Calculated properties

r2SCAN+rVV10 gives the etch step (*Ge)2(*GeH)Ge(OH) + H2O(g) → (*Ge)2Ge(OH)2 + *GeH2 (H2O breaking the Ge-Ge dimer bond) on H/Ge(100)-(2×1) with H-Ge-Ge-H dimers (1.28 nm² supercell) (remark: this method missed its lab check on barriers) an activation energy E_a with respect to the adsorbed reactant state of 1.24 eV, an energy of the transition state with respect to the infinitely separated reactants of 0.73 eV and a back-reaction barrier of 1.00 eV. HSE06-D3(BJ)//r2SCAN+rVV10 predicts that the ligand transfer O* + CF4 → O-CF3* + F*, which hands F to a top Al atom (originally bonded to 3 O) on bare amorphous Al2O3 (1.11 nm² cell) (remark: not checked against measurements; one patch of a glass that a learned potential made) has an energy barrier from the adsorbed state of 1.78 eV, an E_TS − E_separated reactants of 1.57 eV, a transition-state energy relative to the final state, E_TS − E_FS of 3.90 eV and a maximum energy climb along the reaction path, from any state to a later one of 1.78 eV. RPBE//r2SCAN+rVV10 predicts that the etch step (*O)2Si(CH3)2 + HF(g) + NH3(g) → (*O)SiF(CH3)2 + *OH + NH3(g) (HF breaking the Si-O back bond, with NH3 as the proton's relay) on amorphous SiO2 with 4.1 Si-CH3 per nm² (at the Si that starts bonded to O at 1.64, O at 1.65, C at 1.84 and C at 1.85 Å, whose 1.64 Å bond breaks, 1.45 nm² cell) (remark: r2SCAN+rVV10 missed its lab check on barriers; may include the release of crowding strain; one patch of a glass that a learned potential made; one site of one small amorphous model) has an activation energy E_a with respect to the adsorbed reactant state of 1.23 eV, an energy of the transition state with respect to the infinitely separated reactants of 0.72 eV and a backward activation energy E_a,b (adsorbed products as reference) of 1.35 eV. RPBE//r2SCAN+rVV10 predicts that the reaction CH3* + H* → CH4(g) (recombinative desorption) at facing atoms of two dimer rows (Si-CH3 and Ge-H) on otherwise clean Si(001) 2×1 (2.36 nm² surface cell) (remark: r2SCAN+rVV10 missed its lab check on barriers; a bare dimer is flat rather than buckled in some state; a spin crossing wasn't calculated) has an E_a of 2.51 eV. HSE06-D3(BJ)//r2SCAN+rVV10 with a ωB97M-V cluster correction gives the etch step (*Si)(*SiH)2Si• + CH3F(g) → (*Si)(*SiH)2SiF + CH3(g) (the dangling bond taking F from CH3F) on H-terminated Si(110) (one H per surface Si atom) (1.25 nm² supercell) (remark: r2SCAN+rVV10 missed its lab check on barriers; semilocal DFT tends to lower or remove radicals' barriers) an activation energy E_a with respect to the adsorbed reactant state of 1.01 eV, an energy of the transition state with respect to the infinitely separated reactants of 0.87 eV, a backward activation energy E_a,b (adsorbed products as reference) of 1.93 eV and a max(E_later − E_earlier) over all pairs of states on the reaction pathway, desorption included of 1.01 eV. HSE06-D3(BJ)//r2SCAN+rVV10 with a CCSD(T) cluster correction predicts that the etch step (*N)2(*NH)Si(SH) + HF(g) + H2O(g) → (*N)2(*NH)SiF + H2O(g) + H2S(g) (HF replacing SH, with H2O as the proton's relay) on β-Si₃N₄(0001) with NH₂ and NH coverages of 6.0 and 6.0 nm⁻² (1.50 nm² supercell) (remark: r2SCAN+rVV10 missed its lab check on barriers; a barrierless path may exist; a higher saddle may lie on the way) has an activation energy E_a with respect to the adsorbed reactant state of 2.18 eV. HSE06-D3(BJ)//r2SCAN+rVV10 predicts that the reaction GaCl3(g) → GaCl2* + Cl* (dissociative adsorption; GaCl2 goes to the N atom and Cl to the Al atom) at two top atoms that face each other across a trough (bare Al and bare N) on unpassivated clean AlN(10-10) surface (surface cell area 1.23 nm²) (remark: r2SCAN+rVV10 missed its lab check on barriers; other bonds change too) has an energy barrier measured from the adsorbed state of 0.24 eV, an E_TS − E(separated reactants) of -4.02 eV and a reverse barrier height E_b,rev of 0.05 eV. ωB97M-V//r2SCAN+rVV10 gives the reaction In(CH3)2* → InCH3* + CH3* (decomposition of an adsorbed fragment; the group's CH3 moves to a surface Ga atom that is three or more bonds from its site, and its In atom bonds to a surface As atom that is two bonds from its site) at two bonded surface atoms (Ga-CH3 and As-In(CH3)2) on GaAs (110) surface, otherwise clean (surface cell area 1.35 nm²) (remark: r2SCAN+rVV10 missed its lab check on barriers; the saddle covers only part of the step; the surface rearranged as it relaxed) a forward barrier, highest climb from a minimum to a saddle point of 0.38 eV. HSE06-D3(BJ)//r2SCAN+rVV10 predicts that the reaction TiCl4 → TiCl3* + Cl* (dissociative adsorption) on clean (-111) face of m-HfO₂ (1.31 nm² surface cell) (remark: r2SCAN+rVV10 missed its lab check on barriers) has a reaction barrier with respect to the adsorbed initial state of 0.33 eV, a barrier height measured from the separated reactants of -3.06 eV and an energy barrier in the reverse direction of 0.25 eV. RPBE//r2SCAN+rVV10 gives the reaction Ga(C2H5)3(g) → Ga(C2H5)2* + C2H5* (dissociative adsorption) at the two atoms of one dimer (bare As and bare As) on adsorbate-free InAs(001)-β2(2×4) (top dimer, 2.96 nm² surface cell) (remark: r2SCAN+rVV10 missed its lab check on barriers) an energy barrier measured from the adsorbed state of 1.19 eV, an E_TS − E(separated reactants) of 1.53 eV, a reverse barrier height E_b,rev of 1.77 eV and an overall barrier height, largest energy difference between any state and a later, higher one of 1.53 eV.